DFT results

## tetragonal Ag1 Zr4 (I4/mmm), neutral C interstitial, 25-atom simulation cell
HSE06 hybrid DFT results
density of states within about 0.4 eV of the Fermi level: 0.754 states/eV per atom

## tetragonal Te4 Ti5 (I4/m)
GGA-PBEsol results
density of states within about 0.4 eV of the Fermi level: 0.822 states/eV per atom